First-principles data

At the DFT (r2SCAN) level, carbon interstitial migration in zirconium (P6_3/mmc, no. 194) ((001) in-plane diffusion, highest-lying saddle configuration, carbon neighboured by 6 Zr) shows a shortest carbon-zirconium distance of 2.17 Å, a distance from C to the nearest ideal Zr lattice site of 1.65 Å and a jump length λ of the carbon atom of 1.61 Å.